Y₂In₂Al intermetallic (No. 12) by DFT (r2SCAN) -> intraband plasma frequency 2.92 eV, √⟨v_F²⟩ 3.64 ×10⁵ m/s, bulk resistivity × electron mean free path 22.4 ×10⁻¹⁶ Ω m², plasma frequency along the direction where it is lowest 2.51 eV, ωp,max 3.38 eV, ρλ product along the best axis 16.7 ×10⁻¹⁶ Ω m²
lanthanum copper germanide (La₃Cu₄Ge₂) (No. 12) by DFT (r2SCAN) -> intraband plasma frequency 2.61 eV, √⟨v_F²⟩ 4.16 ×10⁵ m/s, bulk resistivity × electron mean free path 33.3 ×10⁻¹⁶ Ω m², plasma frequency along the direction where it is lowest 1.70 eV, ωp,max 3.10 eV, ρλ product along the best axis 24.6 ×10⁻¹⁶ Ω m²
zirconium palladium telluride (ZrPd₆Te) (No. 123) by DFT (r2SCAN) -> intraband plasma frequency 3.66 eV, √⟨v_F²⟩ 4.00 ×10⁵ m/s, bulk resistivity × electron mean free path 16.4 ×10⁻¹⁶ Ω m², plasma frequency along the direction where it is lowest 3.28 eV, ωp,max 3.84 eV, ρλ product along the best axis 15.1 ×10⁻¹⁶ Ω m²
Ni14ZnSn (P4/mmm) by DFT (r2SCAN) -> intraband plasma frequency 4.40 eV, √⟨v_F²⟩ 2.82 ×10⁵ m/s, bulk resistivity × electron mean free path 10.3 ×10⁻¹⁶ Ω m², plasma frequency along the direction where it is lowest 3.95 eV, ωp,max 4.61 eV, ρλ product along the best axis 9.60 ×10⁻¹⁶ Ω m²
CuAgZn intermetallic (No. 129) by DFT (r2SCAN) -> intraband plasma frequency 8.47 eV, √⟨v_F²⟩ 12.4 ×10⁵ m/s, bulk resistivity × electron mean free path 8.69 ×10⁻¹⁶ Ω m², plasma frequency along the direction where it is lowest 7.56 eV, ωp,max 8.89 eV, ρλ product along the best axis 7.85 ×10⁻¹⁶ Ω m²
Au2GeP2 (C2/m) by DFT (r2SCAN) -> intraband plasma frequency 3.01 eV, √⟨v_F²⟩ 4.71 ×10⁵ m/s, bulk resistivity × electron mean free path 28.2 ×10⁻¹⁶ Ω m², plasma frequency along the direction where it is lowest 2.59 eV, ωp,max 3.61 eV, ρλ product along the best axis 20.1 ×10⁻¹⁶ Ω m²
Zr3Mn2Al (P4/mmm) by DFT (r2SCAN) -> intraband plasma frequency 2.59 eV, √⟨v_F²⟩ 2.66 ×10⁵ m/s, bulk resistivity × electron mean free path 22.1 ×10⁻¹⁶ Ω m², plasma frequency along the direction where it is lowest 2.06 eV, ωp,max 2.82 eV, ρλ product along the best axis 18.8 ×10⁻¹⁶ Ω m²
barium nickel copper arsenide (Ba₂NiCuAs₂) (No. 187) by DFT (r2SCAN) -> intraband plasma frequency 2.89 eV, √⟨v_F²⟩ 4.32 ×10⁵ m/s, bulk resistivity × electron mean free path 29.8 ×10⁻¹⁶ Ω m², plasma frequency along the direction where it is lowest 0.25 eV, ωp,max 3.54 eV, ρλ product along the best axis 20.0 ×10⁻¹⁶ Ω m²
Pd6CuZn2 (Fmmm) by DFT (r2SCAN) -> intraband plasma frequency 6.06 eV, √⟨v_F²⟩ 7.25 ×10⁵ m/s, bulk resistivity × electron mean free path 10.6 ×10⁻¹⁶ Ω m², plasma frequency along the direction where it is lowest 5.98 eV, ωp,max 6.12 eV, ρλ product along the best axis 9.97 ×10⁻¹⁶ Ω m²
Zr6C5O (C2/m) by DFT (r2SCAN) -> intraband plasma frequency 4.70 eV, √⟨v_F²⟩ 7.20 ×10⁵ m/s, bulk resistivity × electron mean free path 16.4 ×10⁻¹⁶ Ω m², plasma frequency along the direction where it is lowest 4.48 eV, ωp,max 4.83 eV, ρλ product along the best axis 15.6 ×10⁻¹⁶ Ω m²
Ti₃V₃Au₂ intermetallic (No. 155) by DFT (r2SCAN) -> intraband plasma frequency 1.06 eV, √⟨v_F²⟩ 1.40 ×10⁵ m/s, bulk resistivity × electron mean free path 69.4 ×10⁻¹⁶ Ω m², plasma frequency along the direction where it is lowest 0.93 eV, ωp,max 1.12 eV, ρλ product along the best axis 64.8 ×10⁻¹⁶ Ω m²
neodymium magnesium germanide (Nd₄Mg₇Ge₆) (No. 12) by DFT (r2SCAN) -> intraband plasma frequency 2.20 eV, √⟨v_F²⟩ 3.16 ×10⁵ m/s, bulk resistivity × electron mean free path 35.5 ×10⁻¹⁶ Ω m², plasma frequency along the direction where it is lowest 1.69 eV, ωp,max 2.64 eV, ρλ product along the best axis 25.4 ×10⁻¹⁶ Ω m²
La₂Pd₃InGa₄ intermetallic (No. 115) by DFT (r2SCAN) -> intraband plasma frequency 4.13 eV, √⟨v_F²⟩ 5.18 ×10⁵ m/s, bulk resistivity × electron mean free path 15.7 ×10⁻¹⁶ Ω m², plasma frequency along the direction where it is lowest 2.67 eV, ωp,max 4.69 eV, ρλ product along the best axis 12.1 ×10⁻¹⁶ Ω m²
Cu₇Ag intermetallic (No. 12) by DFT (r2SCAN) -> intraband plasma frequency 8.59 eV, √⟨v_F²⟩ 11.1 ×10⁵ m/s, bulk resistivity × electron mean free path 7.52 ×10⁻¹⁶ Ω m², plasma frequency along the direction where it is lowest 8.46 eV, ωp,max 8.74 eV, ρλ product along the best axis 7.30 ×10⁻¹⁶ Ω m²
Ag8Au2Zn3 (P-1) by DFT (r2SCAN) -> intraband plasma frequency 6.83 eV, √⟨v_F²⟩ 10.8 ×10⁵ m/s, bulk resistivity × electron mean free path 11.7 ×10⁻¹⁶ Ω m², plasma frequency along the direction where it is lowest 6.29 eV, ωp,max 7.52 eV, ρλ product along the best axis 9.90 ×10⁻¹⁶ Ω m²
ordered Ta₀.₇₅Nb₀.₂₅C (No. 65) by DFT (r2SCAN) -> intraband plasma frequency 7.29 eV, √⟨v_F²⟩ 8.60 ×10⁵ m/s, bulk resistivity × electron mean free path 8.15 ×10⁻¹⁶ Ω m², plasma frequency along the direction where it is lowest 7.02 eV, ωp,max 7.48 eV, ρλ product along the best axis 7.79 ×10⁻¹⁶ Ω m²